CuSO3 in C2/m, oxygen-site nitrogen (2-fold site), 1-in-18 replacement; r²SCAN+D3(BJ); net spin moment of the cell: 1 μB; largest spin moment on one atom: 0.620 μB
TiSiO4 in F-43m, Nb substituting for Ti, 1 in 4; WC; net spin moment of the cell: 1 μB; largest spin moment on one atom: 0.492 μB
Cd8S5SeTe2 in Pmm2, P substituting for Te, 1 in 4; r²SCAN+D4 (remark: doubtful: the moment doesn't fit the electron count, so bands are partly filled on this k-mesh); net spin moment of the cell: 0.847 μB; largest spin moment on one atom: 0.221 μB
chalcopyrite magnesium germanium arsenide, magnesium-site vanadium, 1-in-10 replacement; DFT-r2SCAN; net spin moment of the cell: 3 μB; largest spin moment on one atom: 2.376 μB
magnesium beryllium selenide MgBeSe2 in Cm, selenium-site chlorine (next to 1 Be), 1-in-24 replacement; DFT-PBEsol; net spin moment of the cell: 1 μB; largest spin moment on one atom: 0.158 μB
ZrSe2Br2 in C2/m, Nb substituting for Zr, 1 in 10; r²SCAN+rVV10; net spin moment of the cell: 1 μB; largest spin moment on one atom: 0.656 μB
rubidium chromium hydride Rb2CrH5 in P4/mmm, chromium-site cobalt, 1-in-4 replacement; vdW-DF2 (remark: not the ground state); net spin moment of the cell: 9 μB; largest spin moment on one atom: 2.889 μB
Y2LuAlO6 in R-3, neutral H interstitial, 30-atom cell; DFT (LDA) (remark: doubtful); net spin moment of the cell: 0.002 μB; largest spin moment on one atom: 0.000 μB
BaRhSbO6 in P312, rhodium-site platinum, 1-in-6 replacement; DFT-r2SCAN; net spin moment of the cell: 11 μB; largest spin moment on one atom: 1.050 μB
InTeI in C2/m, iodine-site selenium, 1-in-12 replacement; r²SCAN+rVV10; net spin moment of the cell: 1 μB; largest spin moment on one atom: 0.567 μB
Mg2CdZnTe4 in I-42m, neutral Cd vacancy, 32-atom cell; DFT-r2SCAN (remark: doubtful: the moment doesn't fit the electron count, so bands are partly filled on this k-mesh); net spin moment of the cell: 1.735 μB; largest spin moment on one atom: 0.258 μB
orthorhombic barium indate, indium-site lead (6-fold site), 1-in-8 replacement; vdW-DF-C09 (remark: doubtful); net spin moment of the cell: 0.084 μB; largest spin moment on one atom: 0.019 μB
diindium pentatelluride in C2/m, neutral tellurium monovacancy (next to 4 Te), simulation box of 35 atoms; r²SCAN+rVV10; net spin moment of the cell: 2 μB; largest spin moment on one atom: 0.294 μB
λ-manganese dioxide, manganese-site antimony, 1-in-8 replacement; PBEsol+U (remark: not the ground state); net spin moment of the cell: 22 μB; largest spin moment on one atom: 3.317 μB
sodium mercury bismuth fluoride NaHgBiF6 in P3, neutral hydrogen in an interstitial position, simulation box of 27 atoms; DFT-r2SCAN; net spin moment of the cell: 1 μB; largest spin moment on one atom: 0.319 μB
Cd5ZnSe5Te in Pmm2, cadmium-site gold (site 5 of 5), 1-in-10 replacement; r²SCAN+D4 (remark: doubtful); net spin moment of the cell: 0.375 μB; largest spin moment on one atom: 0.099 μB